With r2SCAN+rVV10, we obtain for LaSbO3 (P21/m) a first-neighbor distance r(Sb–O) of 1.97 Å and a first-neighbor distance r(La–O) of 2.47 Å.
Calculations on PdCu₅ (C2/m, no. 12) with r2SCAN yield a closest Cu–Cu contact distance of 2.52 Å and a first-neighbor distance r(Pd–Cu) of 2.58 Å.
Calculations on Ta₄VW₃ (Pmmm, no. 47) with r2SCAN yield a first-neighbor distance r(Ta–W) of 2.76 Å and a first-neighbor distance r(Ta–V) of 2.79 Å.
With r2SCAN+U, we obtain for CaCuTeO₅ (C2/c, no. 15) a first-neighbor distance r(Te–O) of 1.90 Å, a first-neighbor distance r(Cu–O) of 1.92 Å and a first-neighbor distance r(Ca–O) of 2.37 Å.
With r2SCAN+rVV10, we obtain for LaYP₂ (R-3m, no. 166) a first-neighbor distance r(Y–P) of 2.88 Å and a first-neighbor distance r(La–P) of 2.98 Å.
Calculations on Y₂SiSe (R-3m, no. 166) with r2SCAN yield a first-neighbor distance r(Y–Si) of 2.86 Å and a first-neighbor distance r(Y–Se) of 2.98 Å.
Calculations on BaCaCdCl₆ (P-31c, no. 163) with r2SCAN+rVV10 yield a first-neighbor distance r(Cd–Cl) of 2.63 Å, a first-neighbor distance r(Ca–Cl) of 2.72 Å and a first-neighbor distance r(Ba–Cl) of 3.07 Å.
Calculations on ordered Rb₀.₅Li₀.₅NdMo₂O₈ (C2/c, no. 15) with r2SCAN yield a first-neighbor distance r(Mo–O) of 1.73 Å, a first-neighbor distance r(Li–O) of 2.03 Å, a first-neighbor distance r(Nd–O) of 2.37 Å and a first-neighbor distance r(Rb–O) of 2.79 Å.
With r2SCAN, we obtain for ordered Sr₀.₅Ca₁.₅UN₃ (C2/m, no. 12) a first-neighbor distance r(U–N) of 2.10 Å, a first-neighbor distance r(Ca–N) of 2.38 Å and a first-neighbor distance r(Sr–N) of 2.58 Å.
With r2SCAN+rVV10, we obtain for NH₄ZnBr₃ (P1, no. 1) a first-neighbor distance r(N–H) of 1.02 Å, a first-neighbor distance r(H–Br) of 2.26 Å and a first-neighbor distance r(Zn–Br) of 2.34 Å.
With r2SCAN, we obtain for Y₆VO₁₂ (R-3, no. 148) a first-neighbor distance r(V–O) of 1.91 Å and a first-neighbor distance r(Y–O) of 2.19 Å.
Calculations on Fe₂₁Al₂B₆ (Fm-3m, no. 225) with r2SCAN yield a first-neighbor distance r(Fe–B) of 2.10 Å, a closest Fe–Fe contact distance of 2.34 Å and a first-neighbor distance r(Fe–Al) of 2.50 Å.
Calculations on O'-form phosphorus pentoxide with r2SCAN+rVV10 yield a first-neighbor distance r(P–O) of 1.44 Å.
Calculations on AgCrS2 (P63/mmc) with r2SCAN yield a first-neighbor distance r(Ag–S) of 2.36 Å and a first-neighbor distance r(Cr–S) of 2.40 Å.
Calculations on MoMnP₂ (P6₃/mmc, no. 194) with r2SCAN yield a first-neighbor distance r(Mn–P) of 2.38 Å and a first-neighbor distance r(Mo–P) of 2.46 Å.
Calculations on WCoB (Pnma, no. 62) with r2SCAN yield a first-neighbor distance r(Co–B) of 2.08 Å and a first-neighbor distance r(W–B) of 2.36 Å.